formula & symmetry & system & functional & remark & tin-119 hyperfine tensor eigenvalue with the smallest absolute value [MHz] & intermediate-magnitude principal value of the ¹¹⁹Sn hyperfine tensor [MHz] & A(¹¹⁹Sn) principal value (largest in magnitude) [MHz] \\
\hline
C & #227 & pair made of oxygen at a substitutional site and tin at a substitutional site, charge +1, spin 1/2, about Cs symmetry, nucleus: Sn with 1 O at 1.88 Å and 5 C at 1.88 to 2.58 Å, part of the defect, 2.61 Å from the atom with the most spin & hybrid DFT (HSE06) & the isotropic part lacks core polarization & 97.0 & 131 & 144 \\
rutile SnO2 & #136 & indium atom occupying a tin lattice site, charge +1, spin 1, about C2v symmetry, nucleus: Sn with 6 O at 2.04 to 2.07 Å, 4.76 Å from the atom with the most spin, mean of 2 alike & hybrid DFT (HSE06) & the isotropic part lacks core polarization & 5.11 & 5.24 & 5.56 \\
zinc-blende SiGe & - & pair made of a tin atom occupying a germanium lattice site and a silicon vacancy defect, an ordered alloy, charge 0, spin 1, about C3v symmetry, nucleus: Sn with 3 Si at 2.69 to 2.70 Å, part of the defect, 3.12 Å from the atom with the most spin & hybrid DFT (HSE06) & the ground state is unsure; probably depends on the cell's size; the isotropic part lacks core polarization & 291 & 291 & 307 \\